Simulation summary

Task: estimate the a mean-field microkinetic model on rev-vdW-DF2 (worse than guessing on published processes) result for thermal atomic layer deposition of Mo on Mo(111) using Mo((CH3)3CN)2(N(CH3)2)2 followed by CH3OH (doses: 10 Pa for 2 s then 100 Pa for 10 s, with 5 s purges) (remark: this model missed its lab check; the model has no sink for the precursor's carbon, so any that stays limits growth; no growth of Mo, with solid C favoured; that may be false, as this functional puts deposition too far uphill).
Answer: net Mo GPC at 100 °C 0.00 atoms/nm², net Mo GPC at 300 °C 0.00 atoms/nm² and net Mo GPC at 400 °C 0.00 atoms/nm²